Zr_Hf in MgHf2Ni9 (#123) (1 in 8) was studied in MACE-MPA-0 (machine-learned potential), where its substitution energy equals 0.38 eV.